First-principles data

[DFT-r2SCAN] monoclinic Zr4N3 in C2/m, point defect N_i: binding energy of one added N atom = 3.67 eV, volume that one added N atom takes up = -0.7 Å³, change of the cell's net moment with one N atom added = 0.00 μB
[DFT-r2SCAN] RbAg3Al2 in Cmcm, interstitial N: binding energy of one added N atom = 0.03 eV, volume that one added N atom takes up = 9.7 Å³, change of the cell's net moment with one N atom added = 0.00 μB
[DFT-PBEsol] monoclinic Zr8C4O3 in C2/m, point defect N_i (remark: with one O atom pushed out of its site): binding energy of one added N atom = 3.66 eV, volume that one added N atom takes up = 0.3 Å³
[DFT-r2SCAN] rhombohedral ordered Zr0.75Ti0.25N in R-3m, point defect N_i: binding energy of one added N atom = -2.70 eV, volume that one added N atom takes up = 12.4 Å³, change of the cell's net moment with one N atom added = 0.00 μB
[DFT-r2SCAN] Sc4SeS3 in Cmmm, interstitial N: binding energy of one added N atom = 0.27 eV, volume that one added N atom takes up = 17.9 Å³, change of the cell's net moment with one N atom added = 0.00 μB
[DFT-r2SCAN] orthorhombic MgSiN2 in Pna21, interstitial N: binding energy of one added N atom = -3.91 eV, volume that one added N atom takes up = 10.9 Å³, change of the cell's net moment with one N atom added = 1 μB
[r2SCAN+rVV10] tetragonal BaZnBiAs in I4/mmm, point defect N_i: binding energy of one added N atom = -0.94 eV, volume that one added N atom takes up = 14.7 Å³, change of the cell's net moment with one N atom added = 0.00 μB
[DFT-r2SCAN] orthorhombic CeMnSi2 in Cmcm, point defect N_i: binding energy of one added N atom = 0.36 eV, volume that one added N atom takes up = 3.9 Å³, change of the cell's net moment with one N atom added = 3.31 μB
[DFT-r2SCAN] tetragonal Sc2Mg2Cu in I4/mmm, point defect N_i: binding energy of one added N atom = 3.04 eV, volume that one added N atom takes up = 3.0 Å³, change of the cell's net moment with one N atom added = 0.00 μB
[DFT-r2SCAN] MnP-type IrSi in Pnma, interstitial N: binding energy of one added N atom = -1.61 eV, volume that one added N atom takes up = 10.6 Å³, change of the cell's net moment with one N atom added = 0.00 μB
[DFT-r2SCAN] tetragonal Fe5SiB2 in I4/mcm, point defect N_i: binding energy of one added N atom = -2.45 eV, volume that one added N atom takes up = 8.7 Å³, change of the cell's net moment with one N atom added = -0.65 μB
[DFT-r2SCAN] rhombohedral Mg3MoO6 in R3, point defect N_i: binding energy of one added N atom = -4.04 eV, volume that one added N atom takes up = 10.6 Å³, change of the cell's net moment with one N atom added = 1 μB
[DFT-r2SCAN] Lu2ZrO5 in Cmcm, interstitial N: binding energy of one added N atom = -3.23 eV, volume that one added N atom takes up = 2.9 Å³, change of the cell's net moment with one N atom added = 1 μB
[DFT-r2SCAN] monoclinic Zr2TiN2 in C2/m, point defect N_i: binding energy of one added N atom = 2.73 eV, volume that one added N atom takes up = 1.2 Å³, change of the cell's net moment with one N atom added = 0.00 μB
[DFT-r2SCAN] monoclinic Li5As4 in C2/m, point defect N_i: binding energy of one added N atom = -0.95 eV, volume that one added N atom takes up = 1.2 Å³, change of the cell's net moment with one N atom added = 0.00 μB
[DFT-r2SCAN] Sc2Rh6P in Fm-3m, interstitial N: binding energy of one added N atom = -0.77 eV, volume that one added N atom takes up = 6.7 Å³, change of the cell's net moment with one N atom added = 0.00 μB
[DFT-r2SCAN] monoclinic La15Ni8O32 in Cm, point defect N_i: binding energy of one added N atom = -3.12 eV, volume that one added N atom takes up = 17.7 Å³, change of the cell's net moment with one N atom added = 3 μB
[DFT-PBEsol] tetragonal pentavanadium trisilicide, point defect N_i: binding energy of one added N atom = 0.50 eV, volume that one added N atom takes up = 4.6 Å³, change of the cell's net moment with one N atom added = 0.00 μB
[DFT-r2SCAN] monoclinic Hf2Ti3Si4 in P2_1/c, point defect N_i: binding energy of one added N atom = 0.84 eV, volume that one added N atom takes up = 6.8 Å³, change of the cell's net moment with one N atom added = 0.00 μB
[DFT-r2SCAN] zinc-blende CdS in F-43m, interstitial N: binding energy of one added N atom = -3.74 eV, volume that one added N atom takes up = 13.8 Å³, change of the cell's net moment with one N atom added = 1 μB
[DFT-r2SCAN] tetragonal Fe6CoSi in P4/mmm, point defect N_i: binding energy of one added N atom = -0.60 eV, volume that one added N atom takes up = 9.0 Å³, change of the cell's net moment with one N atom added = 0.11 μB
[DFT-r2SCAN] hcp iron, point defect N_i: binding energy of one added N atom = 1.48 eV, volume that one added N atom takes up = 6.3 Å³, change of the cell's net moment with one N atom added = -1.01 μB
[DFT-r2SCAN] cubic cobalt triphosphide in Im-3, point defect N_i (remark: with the framework broken): binding energy of one added N atom = -2.15 eV
[BEEF-vdW] Ti6Ni7Ga16 in Fm-3m, interstitial N (remark: in a cell of 29 atoms): binding energy of one added N atom = 2.53 eV, volume that one added N atom takes up = -4.3 Å³
[DFT-r2SCAN] MnFe6Co5 in Cmmm, interstitial N: binding energy of one added N atom = -0.29 eV, volume that one added N atom takes up = 5.1 Å³, change of the cell's net moment with one N atom added = -1.25 μB
[r2SCAN+rVV10] MgCdZn2Se4 in I-42m, interstitial N: binding energy of one added N atom = -3.10 eV, volume that one added N atom takes up = 9.6 Å³, change of the cell's net moment with one N atom added = 1 μB
[DFT-r2SCAN] ThSi2-type yttrium disilicide, point defect N_i: binding energy of one added N atom = 0.46 eV, volume that one added N atom takes up = 10.8 Å³, change of the cell's net moment with one N atom added = 0.00 μB
[DFT-r2SCAN] orthorhombic TaNbV2Ni2 in Amm2, point defect N_i: binding energy of one added N atom = 1.45 eV, volume that one added N atom takes up = 4.5 Å³, change of the cell's net moment with one N atom added = 0.00 μB
[DFT-r2SCAN] orthorhombic MgHf3N in Cmcm, point defect N_i: binding energy of one added N atom = 3.10 eV, volume that one added N atom takes up = 0.2 Å³, change of the cell's net moment with one N atom added = 0.00 μB
[DFT-r2SCAN] orthorhombic manganese germanium nitride, point defect N_i: binding energy of one added N atom = -2.64 eV, volume that one added N atom takes up = 8.0 Å³, change of the cell's net moment with one N atom added = 1 μB
[DFT-r2SCAN] rhombohedral Fe3Ga2 in R-3m, point defect N_i: binding energy of one added N atom = 0.09 eV, volume that one added N atom takes up = 7.5 Å³, change of the cell's net moment with one N atom added = -0.14 μB
[DFT-r2SCAN] La3PbSn6 in Cmmm, interstitial N: binding energy of one added N atom = 0.04 eV, volume that one added N atom takes up = 11.6 Å³, change of the cell's net moment with one N atom added = 0.00 μB